First-principles data

When monoclinic CsTl₃In₂I₆ (space group C2/m, No. 12) is calculated with r2SCAN+rVV10, the E_form is -0.78 eV/atom. We ran DFT (r2SCAN) on tetragonal La₂Ni₄AlP₃ (space group P4̄m2, No. 115) and found that its intensity reflection coefficient at 450 nm is 42 %, its intensity reflection coefficient at 550 nm is 45 %, its intensity reflection coefficient at 633 nm is 41 % and its intensity reflection coefficient at 650 nm is 41 %. When monoclinic C₁₆H₁₈Br₂N₂Zn (space group P2₁/m, No. 11) is calculated with r2SCAN+rVV10, the energy above the convex hull is 152 meV atom⁻¹, the energy of cohesion is 4.74 eV/atom and the density is 1.84 g/cc. When Tutton salt Tl₂Mg(SO₄)₂·6H₂O is calculated with DFT (r2SCAN), the E_form is -1.34 eV/atom. We ran DFT (r2SCAN) on orthorhombic BaCo₂S₃ (space group Cmcm, No. 63) and found that its energy above the convex hull is 55 meV atom⁻¹, its energy of cohesion is 4.49 eV/atom and its density is 4.40 g/cc. When orthorhombic BaNiPuSe₃ (space group Cmcm, No. 63) is calculated with r2SCAN+rVV10, the average volume per atom is 25.3 Å^3/atom. We ran hybrid DFT (HSE06) on cubic RbNbBr₆ (space group F4̄3m, No. 216) and found that its theoretical minimum vertical gap between the valence and conduction bands is 2.22 eV and its theoretical band gap in the presence of spin-orbit coupling is 2.12 eV. We ran DFT (r2SCAN) on Sc4AuGa3 (space group Pmm2) and found that its D(EF) with spin-orbit interaction is 0.64 per eV per atom. We ran DFT (r2SCAN) on tetragonal Y₂MgAg₅ (space group I4/mmm, No. 139) and found that its E_form is -0.20 eV/atom. When tetragonal YCu₂Al₂ (space group I4/mmm, No. 139) is calculated with DFT (r2SCAN), the E_form is -0.46 eV/atom. When KNa2NpO4 (space group Fmmm) is calculated with DFT (r2SCAN), the c-axis hole mass mh,c is 5.3 mₑ and the hole effective mass along the a axis is 20 mₑ. We ran r2SCAN+rVV10 on YCuSnTe3 (space group P21/m) and found that its energy above the convex hull is 63 meV atom⁻¹, its energy of cohesion is 3.99 eV/atom, its density is 6.20 g/cc and its formation enthalpy with spin-orbit coupling is -0.741 eV/atom.